compound; space group; system; functional; remark; energy of formation [eV/atom]
LiRuO3; R3c, No. 161; -; MACE-MPA-0 (machine-learned potential); -; -1.4
Ca2MgHgAs4; I-4m2, No. 119; -; PBEsol; -; -0.7
Pb7S3Se3Te; R3m, No. 160; -; r2SCAN; -; -0.6
CuZnInSe3; Cm, No. 8; -; MACE-MPA-0+D3(BJ) (machine-learned potential); -; -0.5
W2Pt4Ni3; C2/m, No. 12; -; r2SCAN; -; -0.2
Ta7Pt6; R-3m, No. 166; -; MACE-MPA-0 (machine-learned potential); -; -0.5
BaSr2SnO; P4/mmm, No. 123; -; MACE-MPA-0+D3(BJ) (machine-learned potential); -; -1.6
InGeBi; Cm, No. 8; -; HSE06; -; 0.2
CuMg2GaTe4; I-42m, No. 121; -; PBEsol; -; -0.5
LaCuZn2Si; Imm2; -; r2SCAN; -; -0.5
PbHg2S2Se; Cmc21, No. 36; -; LDA; doubtful: it includes the strain energy of another functional's geometry; -0.3
Li4Zn3; R-3m, No. 166; started as C2/m; PET-OMAD-S (machine-learned potential); -; -0.2
Fe4Pt3Mn; Pmmm, No. 47; -; AM05; doubtful: it includes the strain energy of another functional's geometry; 0.0
Zn2Ga3AlO8; R-3m, No. 166; -; LDA; doubtful: it includes the strain energy of another functional's geometry; -2.3
LaCdPTe; R-3m; -; PBEsol; -; -0.8
Sr2InBi5; I4/mmm; started as Fmmm; BLYP; -; -0.4
C6H4ClN3; Fdd2, No. 43; -; rVV10; -; 0.1
BaCoO2H; P4/mmm; -; PBEsol; -; -1.4
BaLa2ZnS5; I4/mcm, No. 140; -; vdW-DF-C09; doubtful: it includes the strain energy of another functional's geometry; -2.2
In2AlP2As; I4/mmm, No. 139; -; PBEsol+D3(BJ); -; -0.1
Zr4Ti4Ag3Au; I4mm, No. 107; -; r2SCAN+SOC; -; -0.2
ordered Cd0.125Hg0.875Te; R3m, No. 160; -; MACE-MPA-0 (machine-learned potential); -; -0.2
PbSnS3; Cmcm, No. 63; -; AM05; doubtful: it includes the strain energy of another functional's geometry; -0.4
TiCoNi2; P4/mmm, No. 123; -; r2SCAN; -; -0.4
Rh2In2Sn; P-3m1, No. 164; -; PET-OMAD-S (machine-learned potential); -; -0.4
Al6AsN5; P31m, No. 157; -; r2SCAN; -; -1.3
NaZn2AlSe4; Aem2; -; N12; -; -0.7
Li6Si; R-3m, No. 166; -; SevenNet-l3i5 (machine-learned potential); -; -0.1
HgPbSe; P4/nmm, No. 129; -; PBEsol; -; -0.3
PdCr2Te4; C2/m, No. 12; -; PET-OMat-S (machine-learned potential); not the ground state; -0.2
TiRu5CoAl5; I-4m2, No. 119; -; HSE06; doubtful: it includes the strain energy of another functional's geometry; -0.8
Rh7Cd; Fm-3m, No. 225; -; PET-OMat-S (machine-learned potential); -; 0.1